{"formula": "(100)-oriented Sc3Pd7 surface", "sg": "C2/m", "case": "14.1 Å thick", "xc": "WC", "remark": "doubtful: it includes the strain energy of another functional's geometry", "γ_surf [J/m2]": 1.7}
{"formula": "Cr3Co", "case": "(001) slab, around 8 Å thick, {110} surface in the parent cubic setting", "xc": "DFT-LDA", "remark": "doubtful", "near-Fermi-level density of states (DOS, window half-width ≈ 0.2 eV) [states/eV per atom]": 1.308, "spin polarization ratio near the Fermi energy [%]": 28.48, "maximum site-projected spin moment [Bohr magnetons]": 1.215}
{"formula": "(0001)-oriented Mn2Ga2Si surface", "sg": "P-3m1", "case": "14.9 Å thick", "xc": "HSE06 hybrid DFT", "remark": "doubtful", "work function [eV]": 4.8}
{"formula": "Hf5C4N", "sg": "Immm", "case": "(010) surface, 9.2 Å film", "xc": "GGA-PBEsol", "γ_surf [J/m2]": 1.9}
{"formula": "(110)-oriented calcium squarate surface", "sg": "I41/amd", "case": "7.3 Å thick", "xc": "rVV10", "remark": "doubtful: it includes the strain energy of another functional's geometry", "γ_surf [J/m2]": 0.5}
{"formula": "(100)-oriented MnCo5Ga2 surface", "sg": "I4/mmm", "case": "6.0 Å thick", "xc": "HISS", "near-Fermi-level density of states (DOS, window half-width ≈ 0.2 eV) [states/eV per atom]": 0.196, "spin polarization ratio near the Fermi energy [%]": 21.48, "maximum site-projected spin moment [Bohr magnetons]": 4.158}
{"formula": "Sr2CuZn2Sb3", "sg": "P63/mmc", "case": "mercury substitutional on copper, 1/6 substitution", "xc": "optPBE-vdW", "substitution energy E_sub [eV]": 0.8}
{"formula": "Pt3Pd3GeSi2", "sg": "P3", "case": "neutral antisite platinum on the palladium sublattice, 27-atom cell, chemical potentials of the pure elements", "xc": "r2SCAN meta-GGA", "ΔE_f [eV]": 0.3}
{"formula": "(010)-oriented Hf4RhPd surface", "sg": "Cmmm", "case": "10.5 Å thick", "xc": "DFT-LDA", "near-Fermi-level density of states (DOS, window half-width ≈ 0.2 eV) [states/eV per atom]": 1.462}
{"formula": "(010)-oriented Ba4Sr3Ca2 surface", "sg": "C2/m", "case": "13.3 Å thick", "xc": "HSE06 hybrid DFT", "remark": "doubtful: it includes the strain energy of another functional's geometry", "γ_surf [J/m2]": 0.3}
{"formula": "NbCo2", "sg": "Fd-3m", "case": "scandium substitutional on niobium, 1/8 substitution", "xc": "HSEsol", "near-Fermi-level density of states (DOS, window half-width ≈ 0.4 eV) [states/eV per atom]": 0.532, "spin polarization ratio near the Fermi energy [%]": 16.15}
{"formula": "In3Se4", "sg": "R-3m", "case": "nanosheet, 1-layer-thick film", "xc": "DFT-LDA", "formation energy from the elements [eV/atom]": -0.5}
{"formula": "SrHfB2C2", "sg": "P-3m1", "case": "neutral vacant hafnium site, 24-atom cell, chemical potentials of the pure elements", "xc": "WC", "remark": "doubtful: it includes the strain energy of another functional's geometry", "ΔE_f [eV]": 1.8}
{"formula": "(110)-oriented MnAu2Ga surface", "sg": "Fm-3m", "case": "6.7 Å thick", "xc": "PET-OMat-S (machine-learned potential)", "γ_surf [J/m2]": 0.7}
{"formula": "ordered Cd0.5Hg0.5Te", "sg": "P21/c", "case": "nanosheet, N = 3 layers", "xc": "GAM", "directional harmonic mean hole mass ⟨1/m_h*⟩⁻¹ [mₑ]": 0.289}
{"formula": "(11-20)-oriented TiNbCAs surface", "sg": "P-3m1", "case": "4.9 Å thick", "xc": "r²SCAN+D3(BJ)-ATM", "γ_surf [J/m2]": 2.5}